Relaxed structures from a DFT study of these cases:
- an O vacancy with added 2 H near the interface of HfO2/SiO2 on Si(001) (model 2)
- an O vacancy near the interface of HfO2/SiO2 on Si(001) (model 2)

They can include metastable forms and reference structures, such as a clean host or a free molecule. Learned potentials proposed many of the starting structures, and made any amorphous part.

A periodic cell (H6Hf33O129Si122), relaxed in r2SCAN:
290
Lattice="10.8885 0 0 0 10.8885 0 -0.2638 -0.329 39.0348" pbc="T T T"
O 7.946 7.972 0.176
O 2.737 8.052 0.237
O 2.658 2.56 0.334
Si 9.017 9.163 0.538
Si 7.346 1.615 0.621
Si 1.646 6.877 0.574
Si 1.567 1.409 0.72
Si 8.966 3.425 0.702
Si 6.835 6.867 0.661
Si 3.84 9.174 0.719
Si 3.738 3.698 0.776
Si 10.77 8.008 1.713
Si 5.455 2.51 1.835
Si 10.762 2.517 1.941
Si 8.021 5.223 1.892
Si 2.611 5.297 2.047
Si 2.665 10.711 2.019
Si 8.085 10.744 2.022
Si 5.362 8.018 2.062
Si 9.457 6.624 3.181
Si 1.211 9.321 3.242
Si 4.085 1.19 3.293
Si 1.2 3.927 3.324
Si 6.686 3.902 3.304
Si 9.509 1.132 3.371
Si 4.015 6.613 3.383
Si 6.692 9.419 3.381
Si 8.086 2.535 4.643
Si 2.655 2.559 4.616
Si 2.595 7.991 4.642
Si 8.107 7.987 4.61
Si 5.356 5.235 4.71
Si 10.755 5.299 4.662
Si 5.34 10.738 4.745
Si 10.834 10.66 4.707
Si 1.318 1.175 6.001
Si 9.42 3.908 6.016
Si 1.258 6.633 6.02
Si 6.74 6.627 6
Si 3.952 9.343 6.031
Si 9.44 9.322 6.041
Si 6.732 1.206 6.05
Si 3.98 3.895 6.052
Si 10.819 2.538 7.342
Si 5.367 2.552 7.41
Si 2.619 5.277 7.387
Si 8.071 5.264 7.38
Si 5.346 7.974 7.355
Si 10.803 7.975 7.402
Si 2.627 10.709 7.403
Si 8.076 10.706 7.388
Si 4.004 1.171 8.741
Si 9.452 1.192 8.725
Si 1.265 3.9 8.732
Si 9.434 6.608 8.739
Si 6.704 9.327 8.725
Si 6.728 3.923 8.772
Si 3.99 6.631 8.755
Si 1.262 9.348 8.766
Si 2.643 2.543 10.074
Si 8.132 2.574 10.115
Si 10.779 5.245 10.095
Si 5.352 5.273 10.123
Si 2.637 8.001 10.134
Si 8.066 7.962 10.085
Si 5.357 10.691 10.085
Si 10.753 10.689 10.102
Si 1.244 1.187 11.387
Si 6.76 1.16 11.388
Si 1.228 6.611 11.443
Si 4.011 3.876 11.46
Si 6.73 6.624 11.486
Si 9.387 9.314 11.475
Si 4.014 9.368 11.499
Si 9.47 3.938 11.551
Si -0.001 2.537 12.841
Si 5.443 2.497 12.76
Si 2.608 5.252 12.762
Si 10.74 7.946 12.835
Si 8.03 10.698 12.819
Si 2.587 10.772 12.763
Si 8.069 5.301 12.922
Si 5.419 8.016 12.852
Si 3.98 1.232 14.101
Si 9.465 1.166 14.11
Si 4.002 6.606 14.064
Si 1.248 9.356 14.083
Si 6.742 3.843 14.23
Si 1.393 3.866 14.241
Si 6.638 9.45 14.319
Si 9.363 6.705 14.351
Si 4.957 4.894 15.312
Si 2.768 8.114 15.337
H 6.715 1.109 15.371
Si 3.403 3.103 15.43
Si 10.554 4.946 15.37
Si 10.639 10.535 15.433
Si 7.819 2.111 15.465
H 9.506 3.912 15.598
Si 4.833 10.486 15.57
Si 8.273 8.459 15.693
O 3.817 9.235 15.916
O 9.516 9.476 16.019
O 2.014 7.32 16.545
H 0.408 0.288 16.604
H 5.257 5.258 16.727
O 0.282 5.262 16.844
O 4.957 0.317 17.043
O 3.799 2.689 16.997
O 8.234 2.082 17.064
O 7.56 8.315 17.181
Si 1.131 6.418 17.539
Si 4.634 1.651 17.918
O 0.042 7.387 18.23
O 7.598 10.731 18.449
Si 7.643 1.488 18.464
O 6.093 2.045 18.551
O 2.122 5.623 18.555
Si 7.582 9.118 18.601
O 3.878 7.455 19.09
O 3.598 1.511 19.186
O 8.895 8.631 19.427
O 4.148 9.975 19.45
O 6.323 8.567 19.498
O 8.615 2.016 19.644
Si 10.345 7.923 19.625
Si 3.059 6.203 19.724
Si 4.754 8.555 19.897
Si 3.632 0.35 20.281
O 4.171 5.191 20.279
O 0.567 8.805 20.333
O 10.452 3.818 20.608
O 9.96 6.612 20.573
O 6.78 5.824 20.789
Si 9.643 2.408 20.864
O 2.009 6.59 20.929
O 2.223 -0.097 20.995
O 10.732 1.168 21.041
Si 5.416 5.136 21.311
O 4.582 0.709 21.523
O 4.274 8.365 21.455
O 5.575 3.584 21.696
Hf 8.266 6.723 21.721
O 6.992 10.491 21.731
Hf 0.252 5.267 21.847
Hf 1.95 8.53 21.756
Si 1.015 0.566 21.969
O 8.781 2.458 22.245
O 9.125 8.658 22.241
Si 5.708 0.245 22.541
O 6.843 7.986 22.667
Si 7.73 9.386 22.677
O 0.677 10.038 22.736
O 9.205 5.468 22.841
O 5.088 5.778 22.826
O 1.665 1.608 22.971
O 0.575 7.387 23.004
O 0.013 3.746 23.096
O 2.053 5.056 23.15
O 6.107 1.515 23.48
Hf 5.421 3.54 23.637
Hf 4.935 7.737 23.645
O 2.934 8.224 23.558
O 5.418 10.009 23.709
Hf 9.137 3.363 23.965
Hf 10.368 8.897 24.073
O 8.183 10.098 24.061
Hf 1.64 3.229 24.153
O 3.697 2.805 24.328
O 7.21 4.012 24.3
Hf 1.965 6.592 24.498
O 8.953 7.755 25.018
Hf 6.714 0.387 25.241
O -0.109 2.441 25.24
O 3.828 6.551 25.192
O 8.281 1.881 25.296
O 6.159 7.513 25.309
O 0.656 5.249 25.373
O 0.097 10.285 25.451
O 0.664 7.857 25.65
O 5.222 4.348 25.883
O 9.108 4.506 25.952
O 5.847 1.931 26.172
O 2.07 3.37 26.17
Hf 9.979 6.364 26.151
Hf 9.822 0.853 26.306
Hf 3.926 2.687 26.439
Hf 7.18 3.597 26.416
Hf 7.486 8.554 26.499
O 5.737 10.018 26.458
O 8.236 10.479 26.55
Hf 5.17 6.264 26.767
Hf 0.244 3.73 27.051
O 3.313 0.888 27.199
Hf 1.236 9.471 27.184
O 3.109 8.723 27.295
O 6.855 5.232 27.547
O 8.951 7.543 27.521
O 9.738 2.348 27.703
O 0.062 0.07 27.909
O -0.14 5.579 27.892
O 6.231 7.757 27.879
Hf 4.527 10.068 28.149
O 3.821 6.107 28.247
O 7.255 2.792 28.319
O 3.864 3.38 28.347
O 1.126 2.705 28.539
O 0.757 8.072 28.518
O 6.47 10.068 29.107
Hf 2.837 1.719 29.158
Hf 2.733 7.613 29.248
O 2.365 10.228 29.186
Hf 9.931 7.131 29.32
O 4.646 0.828 29.377
Hf 10.485 1.386 29.462
Hf 7.173 4.486 29.537
O 8.612 0.72 29.622
Hf 6.617 1.26 29.568
O 4.42 8.57 29.678
O 8.886 5.435 29.755
Hf 6.37 8.076 29.937
Hf 4.109 4.66 30.009
O 5.904 5.986 30.006
O 8.514 8.378 30.118
O 5.672 3.16 30.273
O 1.43 1.239 30.525
O 2.694 5.955 30.51
O 2.909 3.167 30.829
O 10.492 10.415 30.796
O -0.161 6.447 31.025
O 10.466 2.845 31.053
O 1.867 8.207 31.056
Hf 1.625 10.177 31.184
Hf 8.514 10.279 31.239
O 7.852 3.806 31.386
O 7.032 1.093 31.505
Hf 9.699 4.718 31.584
O 6.745 9.208 31.685
Hf 1.366 2.702 32.034
O 3.378 10.41 32.048
O 4.934 4.689 32.149
Hf 1.565 6.522 32.249
Hf 6.159 2.844 32.328
O 0.812 4.578 32.487
O 5.418 7.379 32.55
O 1.111 0.706 32.915
O 4.737 1.578 32.933
Si 4.758 5.981 33.143
Si 6.177 8.707 33.129
O 8.856 10.322 33.212
Si 4.191 0.116 33.3
O 9.009 5.395 33.29
O 3.2 6.255 33.355
O 0.595 7.611 33.585
O 5.264 9.872 33.775
O 6.612 3.33 34.178
O 7.405 8.405 34.151
Si 1.656 0.898 34.428
O 1.582 2.598 34.377
O 5.63 5.764 34.477
O 3.142 0.323 34.563
Si 8.55 9.517 34.583
Si 9.252 5.152 34.856
O 10.191 3.812 34.998
Si 0.052 7.647 35.09
Si 6.42 4.548 35.198
O 9.915 8.899 35.22
Si 0.803 3.559 35.521
O 10.062 6.361 35.526
O 0.738 0.384 35.639
O 1.642 4.894 35.741
O 7.889 4.999 35.701
O 7.895 10.382 35.806
O 1.349 7.546 36.097
O 5.497 4.246 36.489
Si 1.94 6.162 36.728
O 0.732 2.656 36.86
O 3.558 6.173 36.914
Si 0.219 1.119 36.997
O 9.507 1.078 37.091
Si 8.339 -0.034 37.282
Si 4.687 5.171 37.531
O 7.106 0.659 38.102
O 1.154 5.866 38.133
O 8.984 9.632 38.158
O 0.842 0.438 38.316
H 9.078 3.486 38.353
O 3.926 4.1 38.448
O 5.757 6.043 38.375
H 4.207 9.44 38.547

A periodic cell (H6Hf33O129Si122, charge +1, net moment 1 μB), relaxed in r2SCAN:
290
Lattice="10.8885 0 0 0 10.8885 0 -0.2638 -0.329 39.0348" pbc="T T T"
O 7.946 7.976 0.188
O 2.736 8.062 0.243
O 2.66 2.564 0.345
Si 9.016 9.17 0.523
Si 7.351 1.622 0.599
Si 1.649 6.881 0.553
Si 6.83 6.869 0.647
Si 1.566 1.41 0.705
Si 8.97 3.436 0.681
Si 3.843 9.184 0.702
Si 3.739 3.706 0.765
Si 10.772 8.013 1.713
Si 5.46 2.512 1.834
Si 10.761 2.527 1.933
Si 8.024 5.227 1.886
Si 2.61 5.307 2.047
Si 2.668 10.716 2.016
Si 8.085 10.754 2.019
Si 5.36 8.026 2.058
Si 9.457 6.629 3.17
Si 1.212 9.329 3.233
Si 4.086 1.195 3.283
Si 1.201 3.933 3.312
Si 6.687 3.909 3.296
Si 9.509 1.143 3.362
Si 4.014 6.623 3.375
Si 6.695 9.424 3.368
Si 8.086 2.544 4.646
Si 2.656 2.564 4.617
Si 2.594 8.001 4.645
Si 8.108 7.991 4.611
Si 5.357 5.242 4.708
Si 10.755 5.306 4.66
Si 5.343 10.746 4.744
Si 10.833 10.668 4.704
Si 1.316 1.182 5.996
Si 6.732 1.214 6.046
Si 3.98 3.903 6.046
Si 9.422 3.917 6.012
Si 1.257 6.64 6.016
Si 6.739 6.634 5.996
Si 9.44 9.33 6.034
Si 3.954 9.353 6.026
Si 10.818 2.546 7.347
Si 5.366 2.561 7.413
Si 2.619 5.284 7.391
Si 8.071 5.273 7.384
Si 5.346 7.981 7.359
Si 10.801 7.983 7.406
Si 2.627 10.718 7.406
Si 8.078 10.713 7.391
Si 4.003 1.18 8.74
Si 9.451 1.201 8.725
Si 1.264 3.909 8.731
Si 9.433 6.617 8.741
Si 6.704 9.335 8.725
Si 6.729 3.93 8.77
Si 3.99 6.639 8.755
Si 1.263 9.355 8.764
Si 2.643 2.553 10.08
Si 8.131 2.581 10.122
Si 5.354 5.282 10.128
Si 10.778 5.254 10.103
Si 2.635 8.007 10.14
Si 8.065 7.971 10.094
Si 5.357 10.7 10.089
Si 10.755 10.698 10.108
Si 1.243 1.199 11.389
Si 6.757 1.168 11.392
Si 1.226 6.62 11.447
Si 4.011 3.886 11.46
Si 6.73 6.631 11.491
Si 9.387 9.326 11.477
Si 4.013 9.376 11.498
Si 9.467 3.945 11.554
Si 2.587 -0.109 12.77
Si -0.001 2.544 12.85
Si 5.441 2.508 12.77
Si 2.608 5.261 12.769
Si 10.738 7.956 12.844
Si 8.029 10.708 12.829
Si 8.069 5.309 12.933
Si 5.415 8.025 12.861
Si 3.979 1.239 14.103
Si 9.464 1.176 14.116
Si 4 6.613 14.071
Si 1.248 9.367 14.084
Si 1.398 3.871 14.244
Si 6.743 3.851 14.238
Si 6.636 9.457 14.321
Si 9.364 6.712 14.357
Si 4.961 4.907 15.324
Si 2.758 8.117 15.349
H 6.712 1.112 15.359
Si 3.41 3.11 15.444
Si 10.556 4.948 15.379
Si 10.642 10.545 15.443
Si 7.815 2.113 15.476
H 9.505 3.915 15.589
Si 4.827 10.491 15.583
Si 8.271 8.467 15.707
O 3.813 9.239 15.912
O 9.517 9.482 16.009
O 1.99 7.325 16.539
H 0.411 0.297 16.612
H 5.264 5.276 16.735
O 0.289 5.255 16.845
O 4.949 0.332 17.041
O 3.802 2.696 17.002
O 8.229 2.082 17.066
O 7.554 8.323 17.18
Si 1.128 6.416 17.555
Si 4.631 1.659 17.936
O 0.028 7.372 18.237
O 7.585 -0.154 18.439
Si 7.642 1.489 18.476
O 2.138 5.624 18.544
O 6.093 2.052 18.55
Si 7.579 9.122 18.612
O 3.87 7.468 19.08
O 3.592 1.517 19.192
O 8.904 8.648 19.412
O 4.16 9.99 19.442
O 6.319 8.564 19.494
O 8.621 2.013 19.643
Si 10.339 7.919 19.638
Si 3.066 6.209 19.724
Si 4.748 8.562 19.895
Si 3.629 0.351 20.289
O 4.188 5.204 20.267
O 0.571 8.799 20.327
O 10.448 3.824 20.601
O 9.945 6.612 20.583
O 6.792 5.82 20.797
Si 9.646 2.413 20.871
O 2.009 6.585 20.921
O 2.22 -0.101 20.99
O 10.735 1.172 21.045
Si 5.422 5.138 21.314
O 4.264 8.371 21.448
O 4.581 0.71 21.526
O 5.57 3.585 21.694
O 6.986 10.484 21.725
Hf 8.267 6.709 21.755
Hf 1.948 8.525 21.762
Hf 0.255 5.259 21.857
Si 1.016 0.562 21.972
O 8.774 2.462 22.243
O 9.122 8.651 22.234
Si 5.708 0.24 22.543
O 6.841 7.984 22.673
Si 7.729 9.383 22.674
O 0.674 10.031 22.731
O 5.09 5.782 22.824
O 9.221 5.456 22.866
O 1.676 1.594 22.975
O 0.575 7.381 23.001
O 0.021 3.719 23.081
O 2.051 5.052 23.147
O 6.111 1.51 23.479
Hf 5.425 3.531 23.637
O 2.933 8.218 23.559
Hf 4.936 7.734 23.654
O 5.417 10.004 23.709
Hf 9.144 3.359 23.968
Hf 10.367 8.894 24.076
O 8.19 10.1 24.052
Hf 1.645 3.22 24.152
O 3.7 2.798 24.327
O 7.213 4.006 24.299
Hf 1.964 6.587 24.5
O 8.95 7.75 25.014
Hf 6.718 0.382 25.242
O -0.106 2.436 25.238
O 3.827 6.545 25.194
O 8.284 1.875 25.296
O 6.159 7.504 25.312
O 0.651 5.24 25.365
O 0.102 10.28 25.449
O 0.662 7.85 25.648
O 5.224 4.341 25.88
O 9.107 4.497 25.953
Hf 9.976 6.356 26.147
O 5.849 1.924 26.172
O 2.074 3.369 26.168
Hf 9.824 0.847 26.304
Hf 3.928 2.679 26.438
Hf 7.181 3.59 26.417
Hf 7.485 8.547 26.502
O 5.741 10.01 26.458
O 8.239 10.47 26.546
Hf 5.169 6.255 26.768
Hf 0.246 3.724 27.049
O 3.314 0.88 27.198
Hf 1.239 9.465 27.185
O 3.111 8.713 27.296
O 6.854 5.224 27.549
O 8.95 7.534 27.52
O 9.739 2.342 27.701
O 0.063 0.063 27.909
O -0.137 5.575 27.888
O 6.227 7.75 27.879
Hf 4.529 10.059 28.148
O 7.255 2.785 28.32
O 3.868 3.371 28.346
O 3.821 6.097 28.251
O 1.128 2.699 28.537
O 0.758 8.065 28.518
O 6.474 10.059 29.108
Hf 2.838 1.711 29.154
Hf 2.735 7.605 29.248
O 2.364 10.218 29.184
Hf 9.934 7.12 29.316
O 4.646 0.818 29.377
Hf 10.485 1.381 29.457
Hf 7.174 4.478 29.538
O 8.612 0.713 29.622
Hf 6.616 1.252 29.567
O 4.421 8.563 29.679
O 8.889 5.423 29.753
Hf 6.371 8.066 29.933
Hf 4.11 4.652 30.007
O 5.905 5.978 30.01
O 8.515 8.368 30.115
O 5.672 3.153 30.276
O 1.429 1.232 30.52
O 2.697 5.947 30.516
O 2.909 3.16 30.827
O 10.492 10.404 30.794
O 10.468 2.843 31.047
O -0.162 6.438 31.026
O 1.868 8.198 31.057
Hf 1.625 10.168 31.177
Hf 8.514 10.265 31.225
O 7.851 3.802 31.392
O 7.026 1.085 31.505
Hf 9.698 4.711 31.583
O 6.745 9.192 31.688
Hf 1.366 2.697 32.026
O 3.373 10.406 32.05
O 4.932 4.68 32.156
Hf 1.564 6.513 32.244
Hf 6.158 2.833 32.326
O 0.809 4.569 32.494
O 5.408 7.369 32.566
O 1.105 0.703 32.913
O 4.734 1.574 32.945
Si 4.749 5.969 33.15
Si 6.171 8.699 33.13
O 8.861 10.311 33.204
Si 4.188 0.109 33.301
O 9.011 5.39 33.295
O 3.19 6.24 33.369
O 0.59 7.605 33.584
O 5.262 9.866 33.777
O 6.62 3.317 34.182
O 7.399 8.4 34.158
Si 1.654 0.889 34.42
O 1.584 2.589 34.383
O 5.618 5.75 34.489
O 3.136 0.31 34.568
Si 8.549 9.508 34.569
Si 9.253 5.147 34.858
O 10.189 3.804 35.013
Si 0.045 7.641 35.083
Si 6.426 4.537 35.192
O 9.907 8.89 35.228
Si 0.805 3.552 35.515
O 10.067 6.351 35.536
O 0.729 0.379 35.635
O 1.649 4.884 35.742
O 7.89 4.996 35.708
O 7.899 10.388 35.794
O 1.346 7.546 36.097
O 5.508 4.235 36.497
Si 1.94 6.161 36.707
O 0.739 2.655 36.866
O 3.557 6.177 36.914
Si 0.221 1.121 36.986
O 9.509 1.086 37.109
Si 8.34 -0.029 37.262
Si 4.689 5.173 37.512
O 7.105 0.657 38.096
O 1.161 5.866 38.127
O 8.978 9.638 38.153
O 0.843 0.437 38.312
H 9.087 3.508 38.337
O 3.931 4.11 38.45
O 5.752 6.05 38.37
H 4.208 9.448 38.53

A periodic cell (H6Hf33O129Si122, charge +2), relaxed in r2SCAN:
290
Lattice="10.8885 0 0 0 10.8885 0 -0.2638 -0.329 39.0348" pbc="T T T"
O 7.99 8.048 0.222
O 2.79 8.138 0.262
O 2.711 2.637 0.372
Si 9.065 9.241 0.528
Si 7.409 1.696 0.594
Si 6.864 6.938 0.636
Si 1.707 6.952 0.553
Si 1.613 1.482 0.711
Si 9.029 3.516 0.677
Si 3.894 9.265 0.704
Si 3.785 3.784 0.786
Si 10.831 8.092 1.734
Si 5.521 2.588 1.855
Si 8.075 5.304 1.892
Si 10.814 2.615 1.95
Si 2.724 10.795 2.035
Si 8.145 10.84 2.039
Si 2.663 5.391 2.078
Si 5.41 8.107 2.071
Si 9.508 6.711 3.177
Si 4.143 1.277 3.297
Si 1.255 4.018 3.33
Si 6.746 3.995 3.312
Si 1.267 9.416 3.252
Si 9.565 1.234 3.382
Si 4.068 6.712 3.397
Si 6.752 9.506 3.375
Si 2.719 2.654 4.643
Si 8.171 8.08 4.634
Si 8.149 2.643 4.679
Si 5.423 5.335 4.735
Si 10.814 5.401 4.68
Si 2.653 8.096 4.677
Si 0.006 10.762 4.732
Si 5.409 10.835 4.765
Si 1.38 1.278 6.023
Si 9.49 4.024 6.039
Si 1.312 6.733 6.04
Si 6.804 6.731 6.023
Si 6.794 1.307 6.067
Si 4.044 3.997 6.069
Si 9.5 9.425 6.058
Si 4.02 9.451 6.051
Si 0.001 2.654 7.381
Si 5.439 2.661 7.446
Si 2.683 5.381 7.42
Si 8.15 5.389 7.424
Si -0.024 8.083 7.441
Si 5.417 8.085 7.394
Si 2.699 10.823 7.441
Si 8.143 10.814 7.425
Si 9.514 1.316 8.747
Si 4.083 1.282 8.778
Si 1.338 4.011 8.772
Si 6.813 4.035 8.791
Si 4.056 6.741 8.775
Si 9.5 6.738 8.799
Si 6.771 9.442 8.765
Si 1.328 9.462 8.789
Si -0.064 -0.065 10.131
Si 2.733 2.659 10.128
Si 5.442 5.395 10.143
Si 5.437 -0.079 10.152
Si 8.207 2.692 10.17
Si -0.038 5.358 10.152
Si 2.707 8.118 10.165
Si 8.134 8.109 10.168
Si 1.319 1.304 11.416
Si 6.839 1.288 11.454
Si 4.136 3.99 11.483
Si 1.307 6.739 11.471
Si 6.789 6.742 11.531
Si 4.077 9.479 11.54
Si 9.445 9.514 11.536
Si 9.544 4.048 11.609
Si 2.64 -0.013 12.821
Si 2.749 5.39 12.756
Si -0.085 8.106 12.837
Si 0.103 2.641 12.903
Si 5.534 2.611 12.859
Si 5.483 8.146 12.92
Si 8.121 0.026 12.97
Si 8.109 5.404 12.98
Si 4.031 1.336 14.149
Si 4.093 6.704 14.132
Si 1.296 9.464 14.137
Si 1.575 3.985 14.199
Si 9.582 1.372 14.297
Si 9.402 6.892 14.305
Si 6.852 3.909 14.357
Si 6.698 9.597 14.373
H 9.661 4.083 14.906
Si 10.692 5.136 15.15
Si 5.062 5.003 15.401
Si 2.769 8.156 15.403
Si 3.499 3.215 15.519
Si 10.71 10.624 15.549
Si 4.834 10.554 15.63
Si 8.317 8.566 15.748
Si 8.329 2.658 15.862
O 3.834 9.288 15.952
O 9.557 9.573 16.083
O 1.922 7.327 16.518
H 0.509 0.305 16.736
O 0.205 5.239 16.717
H 8.971 3.648 16.756
H 5.34 5.39 16.812
O 7.787 1.532 16.923
O 4.946 0.427 17.05
O 3.81 2.789 17.084
O 7.554 8.305 17.167
Si 1.049 6.367 17.505
Si 4.576 1.693 18.017
O -0.076 7.275 18.204
Si 7.487 1.304 18.524
O 2.052 5.531 18.461
O 6.011 2.014 18.721
Si 7.47 8.967 18.671
O 7.393 10.572 18.657
O 3.681 7.431 19.009
O 3.472 1.452 19.189
O 6.187 8.326 19.441
O 4.15 9.938 19.383
O 8.613 1.918 19.507
O 8.787 8.469 19.458
Si 10.255 7.788 19.635
Si 2.968 6.119 19.662
Si 4.621 8.466 19.837
O 4.155 5.173 20.175
Si 3.559 0.256 20.261
O 0.487 8.685 20.292
O 10.402 3.715 20.536
O 9.885 6.478 20.572
Si 9.593 2.31 20.801
O 6.753 5.675 20.794
O 1.914 6.448 20.869
O 2.151 10.66 20.936
O 10.673 1.063 21
Si 5.341 5.053 21.279
O 4.129 8.279 21.381
O 4.507 0.615 21.497
O 5.431 3.491 21.652
Hf 1.875 8.404 21.727
O 6.906 10.362 21.715
Hf 0.201 5.133 21.828
Hf 8.207 6.587 21.752
Si 0.954 0.448 21.927
O 8.695 2.37 22.156
O 9.044 8.547 22.238
Si 5.619 0.12 22.522
O 6.753 7.858 22.632
Si 7.636 9.257 22.669
O 0.608 9.919 22.688
O 9.176 5.326 22.847
O 4.999 5.702 22.779
O 1.635 1.47 22.927
O -0.033 3.566 23.019
O 0.509 7.259 22.965
O 1.988 4.93 23.116
O 6.034 1.394 23.449
O 2.85 8.103 23.52
Hf 5.36 3.426 23.597
Hf 4.858 7.647 23.641
O 5.296 9.877 23.664
Hf 9.082 3.244 23.91
Hf 10.322 8.774 24.043
Hf 1.585 3.095 24.114
O 8.044 9.952 24.075
O 7.155 3.899 24.24
O 3.645 2.701 24.306
Hf 1.904 6.47 24.47
O 8.892 7.633 24.962
Hf 6.657 0.318 25.231
O -0.153 2.332 25.203
O 3.758 6.47 25.185
O 8.238 1.78 25.255
O 0.574 5.135 25.317
O 6.09 7.44 25.28
O 0.024 10.169 25.417
O 0.606 7.74 25.609
O 5.181 4.301 25.833
O 9.042 4.396 25.901
O 5.796 1.884 26.127
O 2.023 3.297 26.13
Hf 9.912 6.252 26.112
Hf 9.781 0.759 26.287
Hf 3.892 2.67 26.41
Hf 7.13 3.531 26.379
Hf 7.464 8.484 26.432
O 5.68 9.965 26.441
O 8.188 10.408 26.541
Hf 5.125 6.216 26.754
Hf 0.194 3.637 27.013
Hf 1.175 9.347 27.149
O 3.075 8.712 27.23
O 3.316 0.898 27.256
O 6.802 5.163 27.52
O 8.928 7.48 27.472
O 9.708 2.253 27.679
O 10.677 5.474 27.846
O 6.236 7.699 27.833
O 0.053 -0.014 27.88
Hf 4.469 10.053 28.133
O 7.208 2.729 28.289
O 3.859 3.429 28.315
O 3.799 6.128 28.262
O 1.098 2.656 28.515
O 0.723 7.939 28.473
O 6.451 10.052 29.069
Hf 2.876 1.817 29.166
O 2.308 9.979 29.203
Hf 9.903 7.051 29.282
Hf 2.7 7.654 29.275
O 4.588 0.769 29.436
Hf 10.498 1.314 29.435
Hf 7.147 4.427 29.507
O 8.596 0.705 29.64
Hf 6.581 1.209 29.566
O 8.858 5.367 29.736
O 4.44 8.546 29.652
Hf 6.389 8.063 29.866
Hf 4.115 4.721 29.999
O 5.918 5.97 29.992
O 8.533 8.362 30.066
O 5.631 3.141 30.262
O 1.485 1.191 30.488
O 2.707 5.981 30.545
O 2.882 3.218 30.802
O 10.49 10.413 30.796
O 10.479 2.795 31.021
O -0.178 6.367 30.993
O 1.792 8.164 31.092
Hf 1.62 10.132 31.181
Hf 8.513 10.245 31.219
O 7.827 3.75 31.371
O 6.976 1.051 31.507
Hf 9.678 4.652 31.562
O 6.769 9.121 31.672
Hf 1.367 2.675 32.006
O 4.93 4.702 32.147
O 3.361 10.329 32.075
Hf 6.121 2.823 32.307
Hf 1.529 6.469 32.251
O 0.779 4.524 32.504
O 5.336 7.393 32.639
O 1.116 0.713 32.921
O 4.644 1.593 32.879
Si 6.166 8.703 33.128
Si 4.714 5.966 33.171
O 8.856 10.309 33.202
Si 4.18 0.108 33.28
O 9.008 5.338 33.285
O 3.146 6.186 33.397
O 0.548 7.575 33.579
O 5.318 9.931 33.751
O 6.562 3.277 34.185
O 7.385 8.411 34.177
Si 1.677 0.899 34.424
O 1.617 2.596 34.398
O 5.592 5.722 34.504
O 3.153 0.303 34.572
Si 8.541 9.515 34.568
Si 9.254 5.122 34.849
O 10.213 3.799 35.034
Si 0.017 7.632 35.078
Si 6.413 4.509 35.186
O 9.893 8.891 35.238
Si 0.836 3.563 35.515
O 10.041 6.343 35.538
O 0.757 0.395 35.654
O 7.887 4.948 35.69
O 1.669 4.901 35.761
O 7.919 10.422 35.8
O 1.327 7.558 36.091
O 5.529 4.252 36.533
Si 1.96 6.193 36.694
O 0.784 2.682 36.883
O 3.579 6.229 36.905
Si 0.257 1.154 36.991
O 9.543 1.132 37.122
Si 8.373 0.02 37.252
Si 4.722 5.239 37.504
O 7.146 0.711 38.108
O 1.213 5.92 38.147
O 9.015 9.696 38.162
O 0.875 0.49 38.34
H 9.157 3.594 38.34
O 5.787 6.134 38.359
O 3.967 4.216 38.495
H 4.258 9.529 38.534
